Computed values

r²SCAN on r²SCAN+rVV10 geometries predicts that F-doped 2H-MoSe2 (P63/mmc) with 1% of Se sites substituted (3.2×10²⁰ cm⁻³) (bulk layered crystal, periodic array of neutral dopants, at the undoped r2SCAN+rVV10 lattice, site symmetry m, no spin-orbit coupling) (remark: not checked against measurements; another form is close in energy, and other methods may prefer it) has a shift of the valence band edge on doping (aligned at the host's cores) of -0.002 eV, a spectral weight kept by the valence band edge of 99 %, a share of the valence band edge on F of 0.1 %, a spin splitting of the valence band edge (minority minus majority) of 0.008 eV, a shift of the conduction band edge on doping (aligned at the host's cores) of 0.001 eV and a spectral weight kept by the conduction band edge of 92 %.
DFT-r2SCAN gives P63mc GaN containing 1.2×10²¹ cm⁻³ of Sn_N substitutional defects (2.78% of N sites) (periodic array of neutral dopants, at the undoped r2SCAN lattice, no spin-orbit coupling) (remark: not checked against measurements) a shift of the valence band edge on doping (aligned at the host's cores) of -0.113 eV, a spectral weight kept by the valence band edge of 80 %, a share of the valence band edge on Sn of 0.7 %, a spin splitting of the valence band edge (minority minus majority) of 0.012 eV, a shift of the conduction band edge on doping (aligned at the host's cores) of 0.074 eV and a spectral weight kept by the conduction band edge of 91 %.
TASK on r²SCAN geometries gives GaSb:In (F-43m, N_In = 5.5×10²⁰ cm⁻³, 3.12% of Ga sites) (periodic array of neutral dopants, at the undoped r2SCAN+rVV10 lattice, no spin-orbit coupling) (remark: not checked against measurements) a shift of the valence band edge on doping (aligned at the host's cores) of 0.014 eV, a spectral weight kept by the valence band edge of 99 %, a share of the valence band edge on In of 0.9 %, a shift of the conduction band edge on doping (aligned at the host's cores) of 0.034 eV, a spectral weight kept by the conduction band edge of 99 % and a share of the conduction band edge on In of 0.4 %.
HSE06 on r²SCAN geometries gives cubic SrTiO3 (Pm-3m) doped with Y on 12.5% of the Sr sites (2.1×10²¹ cm⁻³) (periodic array of neutral dopants, at the undoped r2SCAN lattice, no spin-orbit coupling) (remark: not checked against measurements; forms that distort the whole host were lower) a shift of the valence band edge on doping (aligned at the host's cores) of -0.107 eV, a spectral weight kept by the valence band edge of 98 %, a share of the valence band edge on Y of 0.3 %, a shift of the conduction band edge on doping (aligned at the host's cores) of 0.041 eV, a spectral weight kept by the conduction band edge of 99 % and a share of the conduction band edge on Y of 1.3 %.
LAK on r²SCAN+rVV10 geometries predicts that 2H-MoS2 (P63/mmc) with Ti on 4.17% of the Mo sites (7.7×10²⁰ cm⁻³) (bulk layered crystal, periodic array of neutral dopants, at the undoped r2SCAN+rVV10 lattice, no spin-orbit coupling) (remark: not checked against measurements; its carriers just fill a band of the ordered array, and might be free in a random alloy) has a shift of the valence band edge on doping (aligned at the host's cores) of 0.150 eV, a spectral weight kept by the valence band edge of 88 %, a share of the valence band edge on Ti of 4.0 %, a shift of the conduction band edge on doping (aligned at the host's cores) of 0.054 eV, a spectral weight kept by the conduction band edge of 95 % and a share of the conduction band edge on Ti of 0.4 %.